| crystal | symmetry | case | measured | method | remark | surface energy per unit area [J/m2] |
|---|---|---|---|---|---|---|
| ordered AlAs$_{0.6}$Sb$_{0.4}$ | Cm, no. 8 | (010) surface, 4.2 Å slab | - | PET-OMat-S+D3(BJ) (machine-learned potential) | - | 0.7 |
| ScRhCuAl | F-43m | (110) surface, 10.9 Å film | - | DFT (PBEsol) | - | 1.5 |
| CsCl-type CaHg | - | (110) surface, 15.8 Å slab | - | CHGNet 0.3.0 (machine-learned potential) | - | 0.3 |
| molybdenum diphosphide | Cmc2$_{1}$, no. 36 | (100) surface, 4.7 Å slab | - | DFT (PBEsol) | - | 2.5 |
| hafnium diantimonide | I4/mcm, no. 140 | (101) surface, 4.5 Å slab | - | DFT (PBEsol) | - | 1.1 |
| Ni$_{2}$Zr$_{3}$Ge$_{4}$ | C2/m, no. 12 | (010) surface, 8.0 Å slab | - | DFT (r2SCAN) | - | 1.6 |
| tungsten diboride | R$\bar{3}$m, no. 166 | (11$\bar{2}$0) surface, 9.0 Å slab | - | hybrid DFT (HSE06) | doubtful: it includes the strain energy of another functional's geometry | 3.3 |
| CrNi$_{5}$ | P$\bar{6}$2m, no. 189 | (10$\bar{1}$0) surface, 11.0 Å slab | - | SevenNet-l3i5 (machine-learned potential) | - | 2.7 |
| AlGeP | P3m1, no. 156 | (11$\bar{2}$0) surface, 9.8 Å slab | - | DFT (LDA) | doubtful: it includes the strain energy of another functional's geometry | 1.1 |
| Ba2HgPSb | P21/m | (010) surface, 11.7 Å film | - | hybrid DFT (HSE06) | - | 0.6 |
| CdO | I4/m | (100) surface, 9.0 Å film | CdO (Fm-3m): mean surface energy = 0.5 J/m² (rough surface enthalpy from heat of dissolution of powder, heat of solution calorimetry) | DFT (PBEsol) | - | 0.4 |
| SrSc$_{2}$In$_{3}$ | P4/mmm, no. 123 | (101) surface, 13.8 Å slab | - | hybrid DFT (HSE06) | doubtful: it includes the strain energy of another functional's geometry | 0.9 |
| Zr$_{3}$CoBi | P2$_{1}$/m, no. 11 | (100) surface, 13.5 Å slab | - | DFT (r2SCAN) | - | 1.1 |
| Sr$_{3}$Mg$_{2}$Al$_{4}$ | C2/m, no. 12 | (010) surface, 9.6 Å slab | - | SevenNet-0 (machine-learned potential) | - | 0.5 |
| Cs$_{4}$ZnAs$_{2}$ | R$\bar{3}$m, no. 166 | (11$\bar{2}$0) surface, 12.3 Å slab | - | hybrid DFT (HSE06) | - | 0.2 |
| BaZnSi | P6$_{3}$/mmc, no. 194 | (11$\bar{2}$0) surface, 6.4 Å slab | - | BEEF-vdW | doubtful: it includes the strain energy of another functional's geometry | 0.8 |